Simulation summary

LaNiPdSb2 (P4/nmm); r2SCAN; mean La Bader volume: 22.5 Å^3; mean Ni Bader volume: 15.3 Å^3; mean Pd Bader volume: 20.4 Å^3; mean Sb Bader volume: 24.5 Å^3
UB2O6 (uranyl metaborate) (C2/c); r2SCAN+rVV10; C46: -1.0 GPa
MgRuGe (P4/nmm); r2SCAN (remark: metallic, and in good metals electrons carry most of the heat); bulk-to-shear modulus ratio: 1.96; longitudinal wave velocity: 5.27 km/s; sound velocity vT (shear mode): 2.90 km/s; average speed of sound: 3.23 km/s; Debye temperature (ΘD): 373 K; minimum lattice contribution to the thermal conductivity: 0.92 W/mK
Na2MnCl4 (Pbam); r2SCAN+U shifted to the HSE06 gap; threshold energy for direct absorption of 1 per micrometer: 5.88 eV; theoretical optical absorption onset relative to Eg: 0.69 eV; threshold energy for direct absorption of 10 per micrometer: 6.69 eV; direct absorption coefficient at 589 nm: 0.00 per μm; limiting efficiency of a 0.5-micrometre-thick solar cell based on the direct absorption spectrum: 0.0 %
čejkaite (sodium uranyl tricarbonate) (Cc); r2SCAN; bulk-to-shear modulus ratio: 2.04; longitudinal wave velocity: 4.38 km/s; sound velocity vT (shear mode): 2.39 km/s; average speed of sound: 2.66 km/s; Debye temperature (ΘD): 341 K; minimum lattice contribution to the thermal conductivity: 0.94 W/mK
NiSiAsP2 (Cm); r2SCAN; 4p-projected electron count per As site in the occupied bands: 3.4; occupied As 4p band center relative to the Fermi level: -4.41 eV; 3p-projected electron count per P site in the occupied bands: 3.5; occupied P 3p band center relative to the Fermi level: -4.94 eV
Ca3Cu2Zn4 (C2/m); r2SCAN; absorption cross section per unit volume of a small sphere in water from 400 to 700 nm: 29 μm²/μm³; absorption cross section per unit volume of a small sphere in water from 700 to 1350 nm: 4.4 μm²/μm³
BaCu2Au3 (P6/mmm); r2SCAN; density of states at the Fermi level with spin-orbit coupling: 0.39 per eV per atom
YAgSi (P2_1/m); HSE06; theoretical bandgap: 0.00 eV
cubic potassium calcium chloride; r2SCAN+rVV10 shifted to the HSE06 gap; long-wavelength index of refraction: 1.61; optical dielectric constant: 2.58; RI at 589 nm: 1.63; Abbe number (νd): 45; threshold energy for direct absorption of 1 per micrometer: 6.46 eV; theoretical optical absorption onset relative to Eg: 0.32 eV; vs lab value: KCaCl3 (chlorocalcite, Pnma): refractive index = 1.568 (at 589 nm, mean index, very low birefringence)
Sc8Ru2In (Imm2); r2SCAN; Vzz(Ru): 8.06 ×10²¹ V/m²; electric field gradient asymmetry η at the ruthenium nucleus: 0.89; Ru quadrupolar coupling magnitude: 89.7 MHz; highest zero-field quadrupole resonance frequency of the Ru nuclei: 24.1 MHz; Vzz(In): -4.48 ×10²¹ V/m²; electric field gradient asymmetry η at the indium nucleus: 0.80
URhGa5 (P4/mmm); r2SCAN; DOS at EF: 0.38 per eV per atom
Tl2CaNpS4 (P2/m); r2SCAN+rVV10; density-of-states mass of conduction electrons: 3.7 m_e; Nc at 300 K: 1.8e+20 per cm³; splitting between the lowest CB and the next like-spin CB: 0.00 eV; hole effective mass mp*: 0.60 m_e; hole density-of-states effective mass: 0.64 m_e; valence-band effective DOS at 300 K: 1.3e+19 per cm³
HfCuGe2 (P4/nmm); r2SCAN; G: 77.3 GPa; Young modulus: 194 GPa; Poisson ratio: 0.25; mass density: 9.96 g/cm³; bulk modulus B: 131 GPa; A^U: 0.32
MgTiRhPt (F-43m); r2SCAN; ΔHf: -0.86 eV atom⁻¹
CaFeCoGe2 (I-4m2); r2SCAN; slope of ln(magnetic moment) vs. ln(volume): 1.45; bulk modulus B: 83.8 GPa
Ca3Mg2Zn2 (C2/m); r2SCAN; dNN(Zn–Zn): 2.55 angstrom; distance between the nearest magnesium and zinc atoms: 2.89 angstrom; distance between the nearest calcium and zinc atoms: 3.06 angstrom
Rb5SiAs3 (Pnma); r2SCAN+rVV10 shifted to the HSE06 gap; theoretical optical absorption onset relative to Eg: 0.31 eV; threshold energy for direct absorption of 10 per micrometer: 2.01 eV; direct absorption coefficient at 589 nm: 12 per μm; limiting efficiency of a 0.5-micrometre-thick solar cell based on the direct absorption spectrum: 23.1 %
HfTi4S8 (R-3m); r2SCAN; C11: 160 GPa; C12: 29.5 GPa; C13: 43.8 GPa; C33: 124 GPa; C44: 54.8 GPa; C14: -14.8 GPa
FrCuF5 (Immm); r2SCAN; Vzz(Fr): 22.3 ×10²¹ V/m²; electric field gradient asymmetry η at the francium nucleus: 0.21; Vzz(Cu): -4.97 ×10²¹ V/m²; electric field gradient asymmetry η at the copper nucleus: 0.02; Cu quadrupolar coupling magnitude: 26.4 MHz; highest zero-field quadrupole resonance frequency of the Cu nuclei: 13.2 MHz
Na2Al2Sb3 (P2_1/c); r2SCAN+rVV10; 3p-projected electron count per Al site in the occupied bands: 2.0; 5s-projected electron count per Sb site in the occupied bands: 1.6; centre of gravity of the occupied Sb 5s states with respect to the top of the valence band: -8.63 eV; 5p-projected electron count per Sb site in the occupied bands: 3.8; centre of gravity of the occupied Sb 5p states with respect to the top of the valence band: -1.96 eV
Sc3MgGa2 (P4/mmm); r2SCAN; 3d-projected electron count per Sc site in the occupied bands: 2.0; occupied Sc 3d band center relative to the Fermi level: -1.54 eV; 4s-projected electron count per Ga site in the occupied bands: 1.3; occupied Ga 4s band center relative to the Fermi level: -6.67 eV; 4p-projected electron count per Ga site in the occupied bands: 2.5; occupied Ga 4p band center relative to the Fermi level: -2.49 eV
Ru4Ir5Zn (P4/mmm); r2SCAN; C11: 651 GPa; C12: 126 GPa; C13: 203 GPa; C33: 474 GPa; C44: 182 GPa; C66: 171 GPa
CaAgAs (P-62m); r2SCAN; C11: 117 GPa; C12: 38.0 GPa; C13: 42.1 GPa; C33: 122 GPa; C44: 43.0 GPa